Calculated properties

[a mean-field microkinetic model on RPBE//rev-vdW-DF2 (worse than guessing on published processes)] ABC-type thermal ALD of NiSi on Ni/Si-terminated NiSi(111) (A = Ni(iPr-dad)2, B = SiCl4, C = H2), doses: 10 Pa for 2 s then 100 Pa for 10 s then 100 Pa for 10 s, with 5 s purges, iPr-dad: 1,4-diisopropyl-1,4-diazabutadiene (remark: this model missed its lab check; growth from the precursor alone may be false; the model has no sink for the precursor's carbon, so any that stays limits growth; no growth of NiSi; that may be false, as this functional puts deposition too far uphill): net GPC (Ni, 400 °C) = 0.00 atoms/nm², net GPC (Si, 400 °C) = 0.00 atoms/nm²
[a mean-field microkinetic model on rev-vdW-DF2 (worse than guessing on published processes)] thermal ALD of Ni2Si on Ni-terminated δ-Ni2Si(100) (axes b < a < c) from Ni(PF3)4, then SiH2Cl2, doses: 10 Pa for 2 s then 100 Pa for 10 s, with 5 s purges (remark: this model missed its lab check; growth from the precursor alone may be false; some by-products' volatility is assumed; by-products leave only because the model's crowding weakens their binding; unlimited, CVD-like growth from an endless supply of gas, off the film's composition; not yet steady): net GPC (Ni, 100 °C) = 0.39 atoms/nm², net GPC (Si, 100 °C) = 0.75 atoms/nm², net GPC (Ni, 200 °C) = 0.24 atoms/nm², net GPC (Si, 200 °C) = 0.43 atoms/nm²
[a mean-field microkinetic model on RPBE//rev-vdW-DF2 (worse than guessing on published processes)] thermal ALD of NiSi2 on Si-terminated NiSi2(111) from NiCp(NO), then SiH2I2, doses: 10 Pa for 2 s then 100 Pa for 10 s, with 5 s purges (remark: this model missed its lab check; growth from the precursor alone may be false; the model has no sink for the precursor's carbon, so any that stays limits growth; some by-products' volatility is assumed; saturation is unsure, as dense layers rebuild the surface; no growth of NiSi2, with solid C favoured; that may be false, as this functional puts deposition too far uphill; not yet steady): net GPC (Ni, 400 °C) = 0.0051 atoms/nm², net GPC (Si, 400 °C) = 0.00 atoms/nm²